## B<sub>2</sub>PAs in I-42d, +1.6% (100) biaxial strain
r²SCAN results
calculated minimum direct band gap: 1.587 eV

## MgSc2Zn in Fm-3m
GGA-PBEsol results
θ<sub>D</sub> from the mean sound velocity: 391.0 K

## Rh<sub>3</sub>P<sub>3</sub>I<sub>5</sub>Cl in P31m
HSE06+D3(BJ) results
average volume per atom: 24 Å³/atom

## ZrAl<sub>2</sub>O<sub>5</sub> in Cmcm, +0.5% (001) biaxial strain
r²SCAN results
calculated bandgap: 5.3 eV

## ordered Ca<sub>2</sub>LaAl<sub>0.5</sub>In<sub>0.5</sub>O in I4/mmm
TM results
ΔE<sub>f</sub>: -1.4 eV/atom

## ordered Mg<sub>0.4</sub>Cd<sub>0.2</sub>Zn<sub>0.4</sub>Se in R3m, +1% (0001) biaxial strain
r²SCAN results
average volume per atom: 26 Å³/atom

## ordered Cs<sub>0.5</sub>Rb<sub>0.5</sub>PF<sub>4</sub> in C2
LDA results
conduction-band effective mass: 1.59 mₑ

## AgBr3 in R-3m
HSE results
remark: without LO-TO splitting
maximum zone-center phonon frequency (no LO-TO splitting): 185 cm^-1

## KIF<sub>2</sub> in P6<sub>3</sub>/mmc, +1.5% (10-10) biaxial strain
HSEsol results
average volume per atom: 26 Å³/atom

## InCu<sub>2</sub>O<sub>4</sub> in I4<sub>1</sub>/a
SevenNet-0 (machine-learned potential) results
bulk modulus B: 139 GPa

## RhLaAs in I4<sub>1</sub>md, -0.75% (001) biaxial strain
GGA-PBEsol results
minimum optical phonon frequency ω<sub>min</sub> at the Γ point (imaginary modes negative): 67.38 cm^-1

## orthorhombic bismuth metasilicate in Cmc2<sub>1</sub>, -3% uniaxial deformation along [100], cell otherwise fixed
HSE results
calculated minimum direct band gap: 3.894 eV